## Au2Cu2Sn3Bi (P3m1), neutral Sn-on-Au antisite (SnAu) (next to 3 Bi, 2 Cu and 3 Sn), calculated in a cell of 32 atoms
AM05 results
DOS within ~0.4 eV of EF: 0.406 states/eV per atom